crystal & symmetry & system & method & result \\
\hline
YPd$_{2}$Al & P6$_{3}$/mmc & neutral yttrium antisite on the aluminum site, 32-atom supercell & AM05 & average DOS within approximately ±0.4 eV of the Fermi level 0.546 states/eV per atom \\
TaMo$_{2}$SnS$_{8}$ & P-6m2 & neutral sulfur vacancy (site 4 of 4), 36-atom supercell & r2SCAN+rVV10 & average DOS within approximately ±0.4 eV of the Fermi level 0.127 states/eV per atom \\
In$_{4}$Ga$_{3}$AlSe$_{8}$ & P-42m & neutral selenium vacancy (next to 1 Al and 1 Ga), 32-atom supercell & HSE12s & average DOS within approximately ±0.4 eV of the Fermi level 0.110 states/eV per atom \\
Y$_{3}$LuNi$_{16}$Cd$_{4}$ & P-43m & - & r²SCAN & average DOS within approximately ±0.4 eV of the Fermi level 0.788 states/eV per atom; alloy formation enthalpy from the F-43m parent compounds YNi$_{4}$Cd and LuNi$_{4}$Cd 0.210 meV/atom \\
In3N2As & P3m1 & - & r2SCAN+D3(BJ)-ATM & average DOS within approximately ±0.4 eV of the Fermi level 0.126 states/eV per atom \\
Sn$_{3}$S$_{3}$Se$_{2}$Te & P1 & bismuth-for-tellurium substitution, substituted fraction x = 1/4 & rVV10 & average DOS within approximately ±0.4 eV of the Fermi level 0.254 states/eV per atom \\
Ti2FePt & P4/mmm & Sc substituting for Ti, 1 in 16 & HSE & average DOS within approximately ±0.4 eV of the Fermi level 0.532 states/eV per atom \\
UNi$_{2}$Al$_{3}$ & Cmmm & scandium-for-uranium substitution, substituted fraction x = 1/6 & DFT-LDA & average DOS within approximately ±0.4 eV of the Fermi level 1.132 states/eV per atom; spin polarization P close to the Fermi level 8.50 %; net μ$_{spin}$ per cell 1.562 μB; highest spin moment of any atom 1.520 μB \\
Fr$_{2}$CrSe$_{2}$ & Ibam & copper-for-chromium substitution, substituted fraction x = 1/6 & r²SCAN & average DOS within approximately ±0.4 eV of the Fermi level 0.356 states/eV per atom; spin polarization P close to the Fermi level 99.43 %; net μ$_{spin}$ per cell 19 μB; highest spin moment of any atom 3.622 μB \\
Pd12AuSn3 & P4/mmm & Co substituting for Pd (site 2 of 5), 1 in 24 & GGA-PBEsol & average DOS within approximately ±0.4 eV of the Fermi level 0.768 states/eV per atom; spin polarization P close to the Fermi level -13.02 %; net μ$_{spin}$ per cell 2.066 μB; highest spin moment of any atom 1.640 μB \\
NiAu$_{3}$ & C2/m & palladium-for-nickel substitution, substituted fraction x = 1/8 & HSE & average DOS within approximately ±0.4 eV of the Fermi level 0.304 states/eV per atom \\
AuAg$_{2}$Sn & P4/mmm & indium-for-silver substitution, substituted fraction x = 1/16 & r²SCAN & average DOS within approximately ±0.4 eV of the Fermi level 0.297 states/eV per atom \\
ZrS & P4/nmm & - & OFR2 & average DOS within approximately ±0.4 eV of the Fermi level 0.592 states/eV per atom \\
Ta$_{2}$W$_{3}$MoN$_{6}$ & Cm & neutral tungsten antisite on the tantalum site (site 2 of 2), 36-atom supercell & HSE12s & average DOS within approximately ±0.4 eV of the Fermi level 0.401 states/eV per atom \\
ZrTi$_{3}$NbN$_{5}$ & R3m & neutral niobium vacancy, 40-atom supercell & GGA-PBEsol & average DOS within approximately ±0.4 eV of the Fermi level 0.377 states/eV per atom \\
Sc5Ir3 & P63/mcm & neutral O interstitial, 32-atom cell & TM & average DOS within approximately ±0.4 eV of the Fermi level 0.748 states/eV per atom \\
Y$_{2}$Cu$_{3}$InGa$_{4}$ & C222 & - & GGA-PBEsol & average DOS within approximately ±0.4 eV of the Fermi level 0.365 states/eV per atom \\
ScHf6N8 & Fm-3m & neutral Hf vacancy, 30-atom cell & r²SCAN & average DOS within approximately ±0.4 eV of the Fermi level 0.088 states/eV per atom \\
CoCu$_{7}$ & P2$_{1}$/m & - & HSE & average DOS within approximately ±0.4 eV of the Fermi level 0.222 states/eV per atom; spin polarization P close to the Fermi level -6.02 %; highest spin moment of any atom 2.180 μB \\
Ni$_{3}$Ge$_{2}$ & P2/c & gallium-for-germanium substitution (6-fold site), substituted fraction x = 1/12 & GGA-PBEsol & average DOS within approximately ±0.4 eV of the Fermi level 0.496 states/eV per atom \\
LaIrRhAs$_{2}$ & Cmme & phosphorus-for-arsenic substitution (4-fold site), substituted fraction x = 1/12 & rev-vdW-DF2 & average DOS within approximately ±0.4 eV of the Fermi level 0.576 states/eV per atom \\
YAuBi$_{2}$ & P4/mmm & neutral yttrium antisite on the bismuth site, 32-atom supercell & DFT-LDA & average DOS within approximately ±0.4 eV of the Fermi level 0.461 states/eV per atom \\
Zr$_{2}$Ti$_{3}$RuN$_{6}$ & C2/m & - & HSE & average DOS within approximately ±0.4 eV of the Fermi level 0.342 states/eV per atom \\
LaHfRh$_{2}$ & P4/mmm & neutral rhodium vacancy, 32-atom supercell & GGA-PBEsol & average DOS within approximately ±0.4 eV of the Fermi level 0.812 states/eV per atom \\